Calculated properties

Compound, Symmetry, Case, Functional, Remark, Result
RbLi₂P, No. 59, "gap: HSE06, wavelength: 589, thickness: 500", r²SCAN with independent particles and HSE06's gap, -, spread of the onset of absorption between polarisations 0.35 eV; absorption coefficient at 589 nm 1.03 per μm; limiting solar efficiency of a film 500 nm thick 17.7 %; electronic permittivity by independent particles 5.24
CaNiGe, No. 62, -, DFT (r2SCAN), -, energy of formation -0.54 eV per atom
Ca₂MnRuO₆, No. 14, -, r²SCAN+U, -, net moment 0.10 μB per atom
LiRh, Pm-3m, -, DFT (r2SCAN), the magnetic order is undecided, net moment 0.18 μB per atom